Computed values

Task: estimate the PBEsol result for TiRuCN (space group P6₃mc) (under 6 GPa pressure).
Answer: DOS within ~0.2 eV of E_F 0.442 states/eV per atom

Task: estimate the PET-OMat-S (machine-learned potential) result for SnMgN₂ (space group P4̄m2).
Answer: C44 86.44 GPa, polycrystalline Poisson's ratio ν (Hill average) 0.276, longitudinal wave velocity of the polycrystalline aggregate 6.445 km/s, polycrystalline transverse sound velocity 3.583 km/s and elastic-constant Debye temperature T_D 489.3 K

Task: estimate the RPBE result for zinc-blende GaAs ((001) in-plane biaxial strain of +1.5%, no out-of-plane cell relaxation).
Answer: energy difference ΔE with respect to the unstrained lattice 4.253 meV atom⁻¹ and mean in-plane stress σ_∥ (positive = tensile) 1.811 GPa

Task: estimate the WC result for ZnMgO₂ (space group P3m1) ((0001) in-plane biaxial strain of +2%, no out-of-plane cell relaxation).
Answer: calculated energy band gap 1.6 eV
When Mg0.5Zn0.5O (alloy) is measured, the band gap is 4.5 eV (film).